Simulation summary

| Compound | Space group | System | Method | Remark | Optical refractive index | Birefringence magnitude | measured |
|---|---|---|---|---|---|---|---|
| orthorhombic I | - | - | RPBE | it relaxed far from the starting structure; of the electrons alone, at long wavelengths | 2.37 | 1.75 | refractive index 3.34 (at 1800 nm) |
| Li2GeO3 | Cmc21 | on the r2SCAN+rVV10 structure | DFT-r2SCAN | of the electrons alone, at long wavelengths | 1.69 | 0.0354 | refractive index 1.73 (orthorhombic, at 589 nm) |